First-principles data

When Sr2Mg17 [R-3m] is calculated with r2SCAN, for the best-conducting or the mean polarisation, the lowest plasmon energy for the most conductive or the average polarisation is 10.37 eV.